Calculated properties

PBEsol on r²SCAN+rVV10 geometries run on TiO2 in the rutile structure with Ti partially replaced by Sc and V (1 and 1, respectively, in 16 formula units), lowest arrangement found, stress-free, space group Cm, the ideal rutile cell's axes a ≤ b (remark: not checked against measurements) finished: mean Born effective charge of Sc along a = 4.10 e, mean Born effective charge of Sc along b = 4.10 e, mean Born effective charge of Sc along c = 5.61 e, mean Born effective charge of O along a = -3.02 e, mean Born effective charge of O along b = -3.02 e, mean Born effective charge of O along c = -3.65 e